DFT results

r²SCAN+rVV10 gives a nanosheet of WOF$_{3}$ (Cmcm, orthorhombic) (number of layers: 1) a cleavage energy of 0.43 J/m^2.

DFT-HSE06 predicts that a (1 1 0) slab of NiSbTe (P2$_{1}$3, cubic) (8.9 Å thin film) has a DOS within ~0.2 eV of E$_{F}$ of 0.314 states/eV per atom.